Calculated properties

the reaction MoF6* → MoF5* + F* on Si-terminated tetragonal MoSi2(112) precovered with 6.5 CH3 per nm², 1.24 nm² cell by RPBE//rev-vdW-DF2 (remark: the layer has a lower arrangement that the search missed; the saddle has no imaginary mode on a rigid slab; the surface itself rearranges; the layer rearranges into a higher form than its reference, and a lower one may exist; may include a further rebuilding of the surface; the saddle is mainly another motion than the bond's breaking; the clean surface's value is doubtful) → ΔETS relative to the clean surface (gas-phase reference for both) 2.24 eV
the reaction Ir(cod)(Cp)* → Ir(cyclo[CCH2CH2CHCHCH2CH2CH])(Cp)* + H* on Ir(111) precovered with 5.6 CO per nm², 1.61 nm² cell, cod: 1,5-cyclooctadiene by RPBE//rev-vdW-DF2 → ΔETS relative to the clean surface (gas-phase reference for both) 0.54 eV
reaction Ru(cymene)(chd)* → Ru(chd)* + cymene* on Ru(0001) precovered with 5.0 O per nm², 1.59 nm² cell, chd: 1,3-cyclohexadiene, cymene: p-cymene by rev-vdW-DF2 (remark: this method missed its lab check on clean surfaces' barriers; the clean surface's value is doubtful; DFT didn't follow the whole path) → ΔETS relative to the clean surface (gas-phase reference for both) 0.25 eV
reaction Mo(CH2CHCH2)Cp(CO)2* + O* → Mo(CH2CCH2)Cp(CO)2* + OH* on Mo(321) precovered with 10.8 O per nm², supercell area of 1.67 nm² by r2SCAN+rVV10//rev-vdW-DF2 (remark: the same calculation in rev-vdW-DF2 missed its lab check on clean surfaces' barriers; the barrier may be far too high, as the path may not begin at the reactant's lowest pose; the clean surface was searched harder than the layer; it binds differently on the clean surface; the clean surface's cell may differ in width; the clean surface's value is doubtful) → ΔETS relative to the clean surface (gas-phase reference for both) 6.68 eV